Simulation summary

When the gas-phase ion-pair formation e⁻ + GaHMe → GaMe⁺ + H⁻ + e⁻ is calculated with PBE0-D3(BJ)//ωB97X-D3(BJ) (remark: not checked against measurements), the 0 K thermochemical limit for the reaction is 8.73 eV.

We ran r2SCAN on a Zn atom (neighbours O at 1.94, 1.97, 1.98 and 2.07 Å; nearest metal Zn at 2.77 Å; 4.98 Å from the defect) at an O vacancy (charge +1; the missing O was bonded to 1 Ga and 2 Zn; nearest metals Ga at 1.9 Å, Zn at 2.1 Å, Zn at 2.5 Å, Zn at 3.2 Å and Ga at 3.3 Å) in amorphous mixed oxide of indium, gallium and zinc in the atomic proportions 1:1:2 (remark: not checked against measurements; a learned potential made the glass; the isotropic part lacks core polarization; this form is never the stable one in HSE06) and found that its ⁶⁷Zn isotropic hyperfine parameter A_iso is 8.7 MHz, its smallest-magnitude principal component of the zinc-67 hyperfine interaction is 7.5 MHz, its ⁶⁷Zn HFC tensor principal value of intermediate magnitude is 8.6 MHz and its largest-magnitude ⁶⁷Zn A-tensor principal component is 10.1 MHz.

We ran LDA on B1-phase GaN with Sc occupying 33.3% of cation sites (zero external stress, random alloy modelled by one Ga32Sc16N48 SQS) (remark: the same calculation in r2SCAN+rVV10 missed its lab check) and found that its energy difference from the wurtzite phase, E − E_wurtzite is 301.1 meV per formula unit.

We ran PBE0-D3(BJ)//ωB97X-D3(BJ) on the product complex of the gas-phase ligand exchange Ti(CH3CH(CH3)O)4 + AlH3 → TiH(CH3CH(CH3)O)3 + AlH2(CH3CH(CH3)O) (spin-zero state) (remark: not checked against measurements) and found that its enthalpy relative to the separated reactants at 298 K is -167.4 kJ mol⁻¹.